* BiY4As2Se (P2/m, monoclinic), zirconium-for-yttrium substitution (next to 3 As, 2 Bi and 1 Se), 1 of 16 replaced: r2SCAN+SOC (remark: doubtful: it includes the strain energy of another functional's geometry) ΔE_sub 1.50 eV
* ordered BeSe0.25Te0.75 (P-4m2, tetragonal), phosphorus-for-selenium substitution, 1 of 8 replaced: r²SCAN (remark: doubtful) ΔE_sub 1.94 eV
* TiCu9In2 (R-3m), Ge substituting for In, 1 in 8: PBEsol (remark: doubtful) ΔE_sub 0.38 eV
* Rb2TlInI4 (P2/m), Se substituting for I (next to 2 In, 3 Rb and 1 Tl), 1 in 16: PBEsol ΔE_sub 1.62 eV
* Co6MgAsP3 (P-6m2, hexagonal), iron-for-cobalt substitution (4-fold site), 1 of 18 replaced: rev-vdW-DF2 (remark: doubtful: it includes the strain energy of another functional's geometry) ΔE_sub 0.16 eV
* RhMoZr2 (P4/mmm, tetragonal), lead-for-molybdenum substitution, 1 of 8 replaced: HSE06 (remark: doubtful: it includes the strain energy of another functional's geometry) ΔE_sub -0.28 eV
* Pt7Ag5 (Pmm2), Zn substituting for Pt (site 1 of 5), 1 in 21: MACE-MPA-0 (machine-learned potential) ΔE_sub -0.75 eV
* Sc5Si3 (P63/mcm, hexagonal), bismuth-for-scandium substitution (15-fold site), 1 of 20 replaced: r²SCAN ΔE_sub 2.01 eV
* orthorhombic beryllium silicon nitride, molybdenum-for-silicon substitution, 1 of 8 replaced: HSE06 ΔE_sub 4.87 eV
* TiS2I2, antimony-for-sulfur substitution (site 1 of 2) in a sheet, 1 of 12 replaced: optPBE-vdW (remark: doubtful: it includes the strain energy of another functional's geometry) ΔE_sub 1.56 eV
* AlCoIrTi (F-43m, cubic), platinum-for-iridium substitution, 1 of 8 replaced: r²SCAN ΔE_sub 0.04 eV
* ScBaSi (P4/nmm, tetragonal), antimony-for-silicon substitution, 1 of 8 replaced: mBEEF (remark: doubtful: it includes the strain energy of another functional's geometry) ΔE_sub -0.78 eV
* potassium tritelluride (K2Te3) (Pnma, orthorhombic), cesium-for-potassium substitution, 1 of 24 replaced: PET-OMAD-S (machine-learned potential) (remark: doubtful: it relaxed to a cell whose proportions differ from the given one's by over 8%) ΔE_sub -0.04 eV
* ordered In0.2Ga0.8As0.8Sb0.2 (Imm2, orthorhombic), tellurium-for-antimony substitution, 1 of 5 replaced: PET-OMat-S (machine-learned potential) ΔE_sub -0.31 eV
* ordered PdSe0.5S1.5 (P21, monoclinic), bismuth-for-selenium substitution, 1 of 4 replaced: r²SCAN (remark: doubtful: it includes the strain energy of another functional's geometry) ΔE_sub 0.67 eV
* Pd6ZrSc (P4/mmm, tetragonal), hafnium-for-zirconium substitution, 1 of 4 replaced: HSE06 (remark: doubtful: it includes the strain energy of another functional's geometry) ΔE_sub -0.17 eV
* NiTi2 (Fd-3m, cubic), silver-for-nickel substitution, 1 of 8 replaced: LDA (remark: doubtful: it includes the strain energy of another functional's geometry) ΔE_sub 1.35 eV
* ordered Mg0.25Cd0.5Hg0.25Te (Pm, monoclinic), chlorine-for-tellurium substitution (next to 1 Cd, 2 Hg and 1 Mg), 1 of 16 replaced: PBEsol+D3(BJ) (remark: doubtful: it includes the strain energy of another functional's geometry) ΔE_sub -0.37 eV
* ZnAuTi4C2 (P-6m2, hexagonal), boron-for-carbon substitution, 1 of 8 replaced: BEEF-vdW (remark: doubtful: it includes the strain energy of another functional's geometry) ΔE_sub 1.29 eV
* MgCd3S4 (P3m1), Cu substituting for Mg, 1 in 4: mBEEF (remark: doubtful: it includes the strain energy of another functional's geometry) ΔE_sub 3.65 eV
* zinc sulfide (ZnS) (P3m1, trigonal), selenium-for-zinc substitution (site 1 of 8), 1 of 24 replaced: PET-OMat-S (machine-learned potential) ΔE_sub 3.50 eV
* La5PdCu2 (Fmmm), Au substituting for Pd, 1 in 4: PBEsol ΔE_sub -0.11 eV
* SrPSe3 (P21/c, monoclinic), bismuth-for-selenium substitution (site 2 of 3), 1 of 24 replaced: r²SCAN ΔE_sub 2.37 eV
* CuSr2 (I4/mcm, tetragonal), manganese-for-copper substitution, 1 of 8 replaced: PET-OMat-S (machine-learned potential) ΔE_sub 1.27 eV
* VInCd2As4 (I-4, tetragonal), tungsten-for-vanadium substitution, 1 of 4 replaced: vdW-DF3-opt2 (remark: doubtful: it includes the strain energy of another functional's geometry) ΔE_sub 1.04 eV
* L12 AgPt3, magnesium-for-platinum substitution, 1 of 24 replaced: PBEsol (remark: doubtful) ΔE_sub -1.60 eV
* ordered Mg0.5Zn0.5Se (Cm, monoclinic), cadmium-for-zinc substitution (site 1 of 4), 1 of 8 replaced: r²SCAN ΔE_sub 0.19 eV
* Ga2CuLaMg (I-4m2, tetragonal), gold-for-magnesium substitution, 1 of 5 replaced: PBEsol ΔE_sub -0.77 eV
* Ag4Al5 (C2/m), Pd substituting for Ag (next to 5 Ag and 7 Al), 1 in 12: r²SCAN (remark: doubtful) ΔE_sub -1.74 eV
* Cu3Au-type Ir3Nb, cadmium-for-iridium substitution, 1 of 24 replaced: HSE06 ΔE_sub 2.51 eV
* indium antimonide-IV (Cmcm, orthorhombic), tin-for-antimony substitution (6-fold site), 1 of 12 replaced: PBEsol (remark: doubtful) ΔE_sub 0.19 eV
* Ti2NbSi3C6 (P3m1, trigonal), indium-for-titanium substitution (site 1 of 2), 1 of 6 replaced: AM05 (remark: doubtful: it includes the strain energy of another functional's geometry) ΔE_sub 2.20 eV